Calculated properties

We ran HSE06 hybrid DFT on a Si dangling bond (backed by three Si) with N in place of the Si near the interface of nitrided SiO2 on Si(001) (located in Si, interface 1 at a distance of 1.4 Å) (remark: one site in one model; shallow levels aren't counted) and found that its single stable charge state over the full range of E$_F$ in the Si gap is 0.00 e.